1. Mo5NbTa2 (space group I4/mmm), scandium-for-niobium substitution (Sc_Nb), 1 out of 4: GGA-PBEsol electronic DOS in a window of about ±0.4 eV centered on the Fermi energy 0.653 states/eV per atom
2. AlC2Zr3 MAX phase, scandium-for-zirconium substitution (Sc_Zr) (3-fold site), Sc doping level: 16.7%: SCAN+rVV10 electronic DOS in a window of about ±0.4 eV centered on the Fermi energy 0.344 states/eV per atom
3. Au6GaZn8 (space group R-3): r²SCAN mean atomic volume 17.2 Å³/atom
4. FO3SeY (space group P21/m), arsenic-for-oxygen substitution (As_O) (3-fold site), As doping level: 8.33%: HSE calculated largest energy gap near the Fermi level 1.908 eV, calculated occupied-unoccupied gap 1.752 eV, total magnetization of the cell 1 μB, maximum atom-resolved spin moment 0.404 μB
5. Bi2O4Sr (space group C2/m), rhodium-for-bismuth substitution (Rh_Bi) (site 2 of 2), 1 out of 8: HSE06+D3(BJ) calculated largest energy gap near the Fermi level 2.356 eV, calculated occupied-unoccupied gap 2.356 eV, total magnetization of the cell 2 μB, maximum atom-resolved spin moment 1.116 μB
6. CoSn4 (space group I41/acd), (110) surface, 8.7 Å film: HSE electronic DOS in a window of about ±0.2 eV centered on the Fermi energy 0.294 states/eV per atom
7. Ca4GeS5, (100) film, about 9 Å thick (on the ordered crystal's own axes), with Cd for the outermost Ca: HSE valence band maximum below the vacuum level 5.47 eV
8. ordered W0.75Mo0.25Se0.5Te1.5 (space group P3m1), neutral interstitial tungsten (W_i), 36-site supercell, all Δμ = 0 relative to the elemental phases: rev-vdW-DF2 (remark: doubtful: the cells may differ in a second way, such as a distortion that only some of them made, so their differences needn't come from the stated change) E_f 3.32 eV
9. (001)-oriented Fe4Pd3Pt2 surface (space group C2/m), film thickness 15.3 Å: HSE calculated bandgap energy 0.00 eV
10. D019 Ir3W (space group P63/mmc), iron-for-iridium substitution (Fe_Ir), 1 out of 18: optB86b-vdW (remark: doubtful: it includes the strain energy of another functional's geometry) ΔE_sub 0.20 eV
11. ordered LaPd2In0.5Al1.5 (space group C222), neutral vacant palladium site (Va_Pd) (site 2 of 3), 30-site supercell, all Δμ = 0 relative to the elemental phases: HSE (remark: doubtful: it includes the strain energy of another functional's geometry) E_f 1.85 eV
12. TiCo2Al3 (space group P4/mmm), neutral Ti-on-Co antisite, 24-atom cell, from the pure elements: HSE (remark: doubtful: it includes the strain energy of another functional's geometry) E_f 1.99 eV
13. (010)-oriented Al6Co5Fe surface (space group Cmmm), film thickness 6.0 Å: r2SCAN+rVV10 surface energy γ 2.64 J/m²
14. MnNi6Pt5 (space group Cmmm): GAM calculated bandgap energy 0.00 eV
15. ordered AlAs0.25Sb0.75 (space group I-42m): r²SCAN elastic Debye temperature θ_D 319.5 K
16. Ca5Sn2Sb (space group Fmmm), Zn substituting for Sn, 1 in 8: HSE ΔE_sub 1.66 eV